tetragonal yttrium digermanate; DFT (r2SCAN); m_h* (ab plane): 25 m_e; hole mass parallel to the c-axis: 6.4 m_e
MgCoF6 in R-3; r²SCAN+U; m_h* (ab plane): 8.2 m_e; hole mass parallel to the c-axis: 36 m_e
TlAsO4 in Cmcm; DFT (r2SCAN); hole effective mass along [100]: 1.6 m_e; hole mass parallel to the c-axis: 2.2 m_e; b-axis hole mass m_h,b: 2.7 m_e
CuRbICl6 in C2; r²SCAN+rVV10; hole mass m_h (⊥ to that direction): 11 m_e
TcCs4SiS6 in P1; r²SCAN+rVV10; hole effective mass at 4° from the b axis: 15 m_e; hole effective mass at 2° from [10−1]: 25 m_e
IrNaIO6 in P312; DFT (r2SCAN); m_h* (ab plane): 2.1 m_e; hole mass parallel to the c-axis: 24 m_e
Ag4Y3AsS8 in R-3m; DFT (r2SCAN); m_h* (ab plane): 0.49 m_e; hole mass parallel to the c-axis: 0.75 m_e
IrSc2BiO8 in Cmmm; DFT (r2SCAN); hole effective mass along [100]: 1.7 m_e; b-axis hole mass m_h,b: 4.1 m_e; hole mass parallel to the c-axis: 35 m_e
CoZnGe2O6 in P2_1/c; r²SCAN+U; effective hole mass along a direction tilted 3° from the c axis: 6.6 m_e; b-axis hole mass m_h,b: 25 m_e
IrAgF5 in C2/c; DFT (r2SCAN); hole effective mass m_h* at 3° from the (100) normal: 3.1 m_e; effective hole mass along a direction tilted 3° from the c axis: 6.7 m_e
Bi4PtMg10 in I4/m; r²SCAN+rVV10; m_h* (ab plane): 0.35 m_e; hole mass parallel to the c-axis: 0.30 m_e
KAl2(PO4)2F·4H2O in Pba2; r²SCAN+rVV10; b-axis hole mass m_h,b: 16 m_e; hole effective mass along [100]: 18 m_e